{"formula": "Zn-doped InAs (F-43m, 6.6×10²⁰ cm⁻³, 3.7% of In sites substituted)", "case": "neutral dopants in a periodic supercell, lattice constants fixed at the undoped r2SCAN+rVV10 values, without SOC", "xc": "LAK on r²SCAN geometries", "remark": "not checked against measurements", "root-mean-square matrix element for hole scattering by dopants, multiplied by the cell volume, at wavevector transfer 0.60 Å⁻¹ and 0.28 eV from the band edge [eV Å³]": 12}